DFT results

| Crystal | Functional | Remark | Result |
|---|---|---|---|
| Fd-3m SrPd2(100) on Fm-3m NaBr(100) | r2SCAN+rVV10 | this method failed a lab check: work of separation | work of separation W_sep 0.52 J m-2 |
| interface of SrZr0.75Hf0.25O3 with KTaO3, pseudomorphic on SrZr0.75Hf0.25O3(001) | a dielectric-dependent hybrid + spin-orbit coupling | this method failed a lab check: barrier for electrons | CBO (KTaO3 − SrZr0.75Hf0.25O3) -1.933 eV |
| Zr5Ge3 on BeTe(001) | r2SCAN with HSE06 band edges | this method failed its lab check | electron Schottky barrier 1.55 eV; hole Schottky barrier 0.86 eV |
| YPd3 on a CdSe(000-1) substrate | r2SCAN with HSE06 band edges | this method failed its lab check | electron Schottky barrier -0.29 eV; hole Schottky barrier 1.70 eV |
| Y2Au on a Si(110) substrate | r²SCAN | - | interfacial energy -0.07 J m-2 |
| Nb3Ge(110)/HgCdTe2(112) [zincblende (110)] interface | r2SCAN+rVV10 with HSE06 band edges | this method failed a lab check: a barrier's change between two metals on one substrate | electron Schottky barrier -0.29 eV; hole Schottky barrier 0.72 eV |
| NiSi2 on a Si(100) substrate, with interfacial S | r²SCAN | - | interfacial energy 0.75 J m-2 |
| La2SiO5(100)/CsBr(110) junction | r2SCAN+rVV10 with HSE06 band edges | - | VBO (La2SiO5 − CsBr) -0.04 eV; CBO (La2SiO5 − CsBr) 0.64 eV |
| crystalline Pt3Ag/a-HfSiO4 | r2SCAN with HSE06 band edges | a learned potential made the glass; doubtful | hole Schottky barrier 3.17 eV |
| PdGe on ZnO(10-10) | r2SCAN with HSE06 band edges | this method failed its lab check | electron Schottky barrier 0.20 eV; hole Schottky barrier 2.30 eV |
| largely disordered La3Ru on amorphous HfSiO4 with 7 O/nm² between them | r²SCAN | a learned potential made the glass | metal work function after separation from the dielectric 2.598 eV |
| YSb(100)/LiZnN(100) interface | r2SCAN+rVV10 | this method failed a lab check: work of separation | work of separation W_sep 1.05 J m-2 |
| interface of PbSnO3 with PbZr0.25Hf0.75O3, pseudomorphic on PbZr0.25Hf0.75O3(001) | a dielectric-dependent hybrid + spin-orbit coupling | this method failed a lab check: barrier for electrons | CBO (PbZr0.25Hf0.75O3 − PbSnO3) 0.837 eV |
| Hg0.1875Zn0.8125S0.75Te0.25/GaAs on GaAs(110) | HSE06 + spin-orbit coupling | - | VBO (Hg0.1875Zn0.8125S0.75Te0.25 − GaAs) -0.663 eV; calculated band gap Eg of Hg0.1875Zn0.8125S0.75Te0.25 1.710 eV; calculated band gap Eg of GaAs 1.304 eV |
| ZrSi2 on CdTe(001) | r²SCAN | - | interfacial energy 0.05 J m-2 |
| TiAl(101) in contact with Sr-terminated SrHfO3(101) | r2SCAN+rVV10 with HSE06 band edges | - | electron Schottky barrier 1.58 eV |
| P6/mmm LaZn5(10-10) on Cmc21 Sr2Nb2O7(010) | r2SCAN+rVV10 | - | shortest interfacial contact distance 2.09 Å; interfacial dipole -0.38 eV |
| interface of In0.125Al0.5625Ga0.3125Sb with GaSb, pseudomorphic on GaSb(001) | HSE06 + spin-orbit coupling | - | CBO (GaSb − In0.125Al0.5625Ga0.3125Sb) -0.409 eV; VBO (In0.125Al0.5625Ga0.3125Sb − GaSb) -0.197 eV; calculated band gap Eg of In0.125Al0.5625Ga0.3125Sb 1.195 eV; calculated band gap Eg of GaSb 0.589 eV |
| PdGe on a Ga2AsSb(001) substrate | r²SCAN | - | interfacial energy 0.51 J m-2 |
| SrTi/a-ZrO2 | r2SCAN with HSE06 band edges | a learned potential made the glass; doubtful | hole Schottky barrier 4.355 eV |
| MoSi2(101)/tetragonal PbTiO3(100) interface | r2SCAN+rVV10 | - | shortest interfacial contact distance 1.71 Å; interfacial dipole 1.38 eV |
| amorphous Si0.8Be0.2O1.8 on 4H-SiC | dielectric-dependent PBE0 | a learned potential made the glass | calculated insulator band gap 9.291 eV |
| TbHg(100)/Cu2ZnSiTe4(001) interface | r2SCAN+rVV10 | this method failed a lab check: work of separation | work of separation W_sep 2.36 J m-2 |
| interface of β-Al1.25In0.25Ga0.5O3 with β-(Al0.125Ga0.875)2O3, pseudomorphic on β-Ga2O3(−201) | a dielectric-dependent hybrid + spin-orbit coupling | this method failed a lab check: barrier for holes | VBO (β-Al1.25In0.25Ga0.5O3 − β-(Al0.125Ga0.875)2O3) -0.095 eV |